Crystal  Symmetry  System  Functional  Remark  ²⁷Al principal hyperfine constant Aii (smallest in magnitude) [MHz]  Intermediate-magnitude principal component of A(²⁷Al) [MHz]  ²⁷Al principal hyperfine constant Aii (largest in magnitude) [MHz]
alpha-Al₂O₃  R-3c  V_Al center, charge +2, spin 3/2, about C1 symmetry, nucleus: Al with 6 O at 1.82 to 2.00 Å, 3.49 Å from the atom with the most spin  HSE06  a lower, rearranged state exists; the state is in doubt; the isotropic part lacks core polarization  -8.21  -9.52  -9.58